Computed values

PET-OMAD-S+D3(BJ) (machine-learned potential) predicts that ordered Cd0.75Zn0.25Se (#26) has a ΔE vs. P21 order of -1.237 meV/atom.